PBEsol+D3(BJ)-ATM gives SrCaTa2O6 in P4/mmm (8 GPa) (remark: doubtful) a density of states within about 0.2 eV of the Fermi level of 0.224 states/eV per atom. LDA gives ScTe (scandium monotelluride) in Fm-3m a density of states within about 0.2 eV of the Fermi level of 0.689 states/eV per atom and a mean Fermi velocity of 5.975 10⁵ m/s. BLYP gives PtCoSi2 in P4/mmm a density of states within about 0.2 eV of the Fermi level of 0.596 states/eV per atom and a mean Fermi velocity of 5.252 10⁵ m/s. PBEsol predicts that Au3In2Ag in C2/m (at 4 GPa) has a density of states within about 0.2 eV of the Fermi level of 0.276 states/eV per atom. PW91 gives FeS (iron(II) sulfide) in P63/mmc a density of states within about 0.2 eV of the Fermi level of 1.013 states/eV per atom and a mean Fermi velocity of 2.648 10⁵ m/s. PBE gives BaCaRuO4 in I4mm (biaxial ε_∥ = -3%, (001) plane) a density of states within about 0.2 eV of the Fermi level of 0.422 states/eV per atom. PBE gives Fe3Co2 in I4/mmm (biaxial ε_∥ = +0.75%, (001) plane) a density of states within about 0.2 eV of the Fermi level of 0.608 states/eV per atom, a spin polarisation near the Fermi level of -54.05 % and a largest spin moment on one atom of 2.793 μB. revPBE gives a 2D sheet of ReSSe a density of states within about 0.2 eV of the Fermi level of 0.587 states/eV per atom. PBEsol predicts that TiNb4C2N3 in R-3m (remark: doubtful) has a density of states within about 0.2 eV of the Fermi level of 0.398 states/eV per atom. r2SCAN predicts that HfSi4CGe4 in R3m has a density of states within about 0.2 eV of the Fermi level of 0.432 states/eV per atom. SCAN gives Hf2TiTaN4 in P2/m a density of states within about 0.2 eV of the Fermi level of 0.376 states/eV per atom. optB88-vdW predicts that PtTeSe in P3m1 has a density of states within about 0.2 eV of the Fermi level of 0.322 states/eV per atom and a mean Fermi velocity of 4.716 10⁵ m/s. PBEsol predicts that AlB2-type hafnium diboride has a density of states within about 0.2 eV of the Fermi level of 0.096 states/eV per atom, a shear modulus (Hill average) of 258.3 GPa, a Young's modulus (Hill average) of 583.4 GPa, an elastic constant C11 of 624.8 GPa, an elastic constant C12 of 66.44 GPa and an elastic constant C13 of 126.0 GPa. Measurements on HfB2 (P6/mmm) find a shear modulus of 236 GPa (hexagonal, average shear modulus) and a Young's modulus of 480 GPa (hexagonal). PW91 gives ReMoTe4 in P-6m2 a density of states within about 0.2 eV of the Fermi level of 0.624 states/eV per atom. LDA predicts that TaSiCSn in Pmm2 (10 GPa) has a density of states within about 0.2 eV of the Fermi level of 0.500 states/eV per atom. PBE gives TiAl2 in Cmmm (-2.4% uniaxial strain along [100]) a density of states within about 0.2 eV of the Fermi level of 0.425 states/eV per atom, an energy relative to the unstrained cell of 4.789 meV/atom and a uniaxial stress, positive in tension of -3.985 GPa.